CuAu-ordered CuInS₂ (space group P4̄m2), +1.5% biaxial strain in the (110) plane by r2SCAN -> lowest optical phonon at the zone centre (negative if imaginary) 65.83 cm⁻¹
Ba₃Pt₃AlZn₂In₃ (space group Cm) by r²SCAN+SOC -> energy of formation -0.67 eV/atom
Pt₅SnP (space group P4/mmm) by r2SCAN -> density of states within about 0.2 eV of the Fermi level 0.342 states/eV per atom
CdMg₄SSe₄ (space group I4̄m2) by PET-OMAD-S (machine-learned potential) -> energy of formation -1.12 eV/atom
Al₃P₂As (space group I4̄m2), +1.5% biaxial strain in the (001) plane by PBEsol -> energy relative to the unstrained cell 3.401 meV/atom, mean in-plane stress, positive in tension 1.706 GPa
Hg₂BeSSe₂ (space group P3m1) by PBEsol -> volume 23.4 Å³/atom
NaTlSeS₂ (space group Cc) by r2SCAN -> mean electron mass 0.39 m_e
CsH₂N (space group Cm), -1% biaxial strain in the (100) plane by r2SCAN -> calculated band gap 2.39 eV
BaLaNO (space group R3m), +0.5% biaxial strain in the (10-10) plane by r2SCAN -> lowest optical phonon at the zone centre (negative if imaginary) 55.37 cm⁻¹
VW₂C₂N (space group Amm2), on the lattice of NbW2C2N by r2SCAN -> density of states within about 0.2 eV of the Fermi level 0.123 states/eV per atom, Drude plasma energy (mean over directions) 1.906 eV, resistivity times mean free path, ρλ (mean over directions) 55.70 10⁻¹⁶ Ω m²
InGa₄P₅ (space group R3m), on the lattice of InGa4As5 by HISS -> calculated smallest direct gap 1.660 eV
GeSn3O8 (space group C2/m) by HSEsol -> calculated smallest direct gap 2.704 eV
Zr₅Zn (space group P6̄2m), +0.75% shear strain between [1-100] and [11-20] by HISS -> density of states within about 0.2 eV of the Fermi level 0.494 states/eV per atom, energy relative to the unstrained cell 0.230 meV/atom, shear stress 0.431 GPa
SnHgS2 (space group C2) by optB88-vdW -> calculated band gap 0.36 eV
AuCoP (space group P4/nmm), on the lattice of RhCoP by r2SCAN -> calculated band gap 0.00 eV
YIrZn (space group Cmcm) by PET-OMAD-S (machine-learned potential) -> bulk modulus 120 GPa